First-principles data

LaPdGaN in P4/nmm, neutral Ga vacancy, 32-atom simulation cell by r²SCAN => density of states within about 0.4 eV of the Fermi level 0.302 states/eV per atom
SrMg2Sn2 in P4/nmm, neutral Sn antisite on the Mg site (5-fold site), 30-atom simulation cell by HSE => density of states within about 0.4 eV of the Fermi level 0.192 states/eV per atom
Mg2Zn3Se2Te3 in Cm, Al replacing Zn (site 1 of 3), sublattice concentration 1/9 by r²SCAN => substitution energy 1.39 eV
In3AlN3P in P3m1, O substituting for N (next to 1 Al), 1 in 12 by r²SCAN => lattice constant a 3.576 Å, lattice constant c 11.90 Å, mean distance from the doped site to its nearest neighbour 1.833 Å, change in volume per atom 0.617 %
TaW2Mo (010) in Immm, film 8.9 angstroms in thickness by r²SCAN => density of states within about 0.2 eV of the Fermi level 0.629 states/eV per atom
ZrAl2Si in I4/mmm by GGA-PBEsol => volume 16.5 Å³ per atom
HfTiAuN (001) in Cmcm, film 4.3 angstroms in thickness by TM => work function 3.87 eV
AuSbO2 in R-3m by GGA-PBEsol => volume 17.0 Å³ per atom
Sc3InS6 in R3, As substituting for S (site 2 of 2), 1 in 24 by LDA (remark: doubtful: it includes the strain energy of another functional's geometry) => substitution energy 2.85 eV
Mg2RhIn3 in Pmma, neutral Mg antisite on the Rh site, 24-atom simulation cell by WC => density of states within about 0.4 eV of the Fermi level 0.320 states/eV per atom
LiAg3Ru2O6 (010) in C2/m, film 8.9 angstroms in thickness by BEEF-vdW => work function 5.16 eV
Ag4CuZn5 (101) in P4/mmm, film 11.5 angstroms in thickness by HISS (remark: doubtful: it includes the strain energy of another functional's geometry) => surface energy 1.14 J/m²
MnPt2Zn8 (010) in Immm, film 3.5 angstroms in thickness by optB88-vdW (remark: not the ground state; doubtful: it includes the strain energy of another functional's geometry) => surface energy 1.36 J/m²
FePd6Zn5 in C2/m, neutral Zn vacancy (next to 8 Pd and 4 Zn), 24-atom host supercell, chemical potentials taken from the elemental phases by vdW-DF-cx (remark: doubtful: it includes the strain energy of another functional's geometry) => defect formation energy 1.96 eV
YZn2Ga2 (100) in P4/nmm, film 4.1 angstroms in thickness by r²SCAN => work function 4.02 eV
FePtPdNi in I-4m2 by GGA-PBEsol => density of states within about 0.2 eV of the Fermi level 0.976 states/eV per atom, mean Fermi velocity 2.789 10⁵ m/s, spin polarisation near the Fermi level -48.35 %, shear modulus (Hill average) 96.44 GPa, Young's modulus (Hill average) 253.0 GPa, elastic constant C11 312.1 GPa
In4GaNAs4 in I-4, (100) surface, 18.2 Å film by HSE03 => ionization potential 5.19 eV
MgSc2B6 (10-10) in P6/mmm, film 9.3 angstroms in thickness by WC => density of states within about 0.2 eV of the Fermi level 0.247 states/eV per atom
Ag2B2S3Se in C2, Te replacing S (site 2 of 2), sublattice concentration 1/12 by DSH => calculated widest gap near the Fermi level 2.692 eV, calculated gap between filled and empty levels 2.692 eV
HfGeS (100) in P4/nmm, film 5.4 angstroms in thickness by PET-OMAD-S (machine-learned potential) => surface energy 1.50 J/m²
Y3Ir2RhZn3 in P-62m by LDA (remark: doubtful: it includes the strain energy of another functional's geometry) => energy of formation -0.68 eV per atom
CoPt (11-20) in R3m, film 5.3 angstroms in thickness by r²SCAN => mean distance to the nearest neighbour 2.456 Å, distance between the film's outermost nuclei 4.097 Å, shortest distance between two atoms 2.255 Å
Y3Sn7 (100) in Cmmm, film 4.4 angstroms in thickness by LDA (remark: doubtful) => density of states within about 0.2 eV of the Fermi level 0.382 states/eV per atom
Mg3Pt3In2 in P63/mcm, neutral Mg antisite on the In site, 32-atom simulation cell by r²SCAN => density of states within about 0.4 eV of the Fermi level 0.345 states/eV per atom
Ti4WC4N in R-3m, P replacing N, sublattice concentration 1/4 by r²SCAN => lattice constant a 3.078 Å, lattice constant c 37.70 Å, mean distance from the doped site to its 6 nearest neighbours 2.308 Å, change in volume per atom 2.774 %
CaGa4O7 in C2/c, Sn replacing Ga (site 1 of 2), sublattice concentration 1/8 by GGA-PBEsol => substitution energy 2.28 eV
FrSnTe3 in P-1 by GGA-PBEsol (remark: doubtful: it relaxed to a cell whose proportions differ from the given one's by over 8%; without LO-TO splitting) => top optical phonon 195 cm⁻¹
AgCrTe2 (10-10) in R-3m, film 3.4 angstroms in thickness by MS1 => density of states within about 0.2 eV of the Fermi level 0.523 states/eV per atom, spin polarisation near the Fermi level 69.97 %, largest spin moment on one atom 3.637 μB
thortveitite-type Sc2Ge2O7 in C2/m, As substituting for Ge, 1 in 8 by LDA (remark: doubtful: it includes the strain energy of another functional's geometry) => substitution energy 2.63 eV
HfCoGe in Pnma, (001) surface, 14.2 Å film by GGA-PBEsol => surface energy 2.71 J/m²
RbBC4N4 in I41/a, In substituting for B, 1 in 4 by PET-OMat-S (machine-learned potential) => substitution energy 2.08 eV
Mo3VS5Se3 in Pm, neutral Mo vacancy (site 1 of 3), 24-atom host supercell, chemical potentials taken from the elemental phases by rVV10 => defect formation energy 4.79 eV